Calculated properties

| formula | case | theory | remark | net Ir growth per cycle (100 °C) [atoms/nm²] |
|---|---|---|---|---|
| thermal atomic layer deposition of iridium on the Ir(211) surface from Ir(EtCp)(chd) followed by O₃ | doses: 10 Pa for 2 s then 100 Pa for 10 s, with 5 s purges, chd: 1,3-cyclohexadiene | a mean-field microkinetic model on optB88-vdW//rev-vdW-DF2 (worse than guessing on published processes) | this model missed its lab check; every site acts as a step edge in the model; the precursor already loosens a ligand as it lands; the model has no sink for the precursor's carbon, so any that stays limits growth; crowding rests on a rough rule; saturation is unsure, as dense layers rebuild the surface; no growth of Ir, with solid IrO2 favoured; that may be false, as this functional puts deposition too far uphill | 0.00 |